First-principles data

Within hybrid DFT (HSE06), Sr4Ca2SSe3Te2 (space group C2/m) is found to have a mean separation ⟨d⟩ between calcium and its 6 closest neighbors of 3.125 Å and a mean separation ⟨d⟩ between strontium and its 6 closest neighbors of 3.161 Å. Within DFT (r2SCAN), BaCa2Ti3F18 (space group Immm, orthorhombic) is found to have a mean separation ⟨d⟩ between calcium and its 6 closest neighbors of 2.301 Å. Sr5CaHfO8 (space group Immm, orthorhombic) was studied in DFT (r2SCAN), where its mean separation ⟨d⟩ between calcium and its 6 closest neighbors equals 2.482 Å.